[HSE] oxygen vacancy near the a-SiO2/a-InGaZnO4 interface (model 2), 2.1 Å from interface 2 on the amorphous InGaZnO4 side (remark: one site in one model; one charge is only metastable; a lower structure may be missing; this method missed its lab check): defect level (+2/+1) above EV of a-InGaZnO4 = 4.22 eV
[HISS] a-HfO2/a-InGaZnO4 interface with a nearby oxygen vacancy, site in the amorphous InGaZnO4 film, 2.8 Å off interface 2, bonds to 1 gallium, 2 indium and 1 zinc (remark: one site in one model; one charge is only metastable; the glass itself may hold the carrier; the defect moves or rebonds away from this site; not converged with the cell's size; a lower structure may be missing; the same calculation in HSE06 missed its lab check): defect level (+2/0) above EV of a-InGaZnO4 = 3.78 eV
[r²SCAN] near-interfacial V_O defect containing 2 added H atoms, a-Al2O3 on a-InGaZnO4, 1.2 Å from interface 1 on the amorphous Al2O3 side (remark: one site in one model; one charge is only metastable; the passivant doesn't stay bonded at the defect; includes a wider rearrangement of the stack; an unsure charge correction; its depth differs with its charge; the same calculation in HSE06 missed its lab check): defect level (+4/+3) above EV of a-InGaZnO4 = 2.40 eV, defect level (+4/+2) above EV of a-InGaZnO4 = 1.72 eV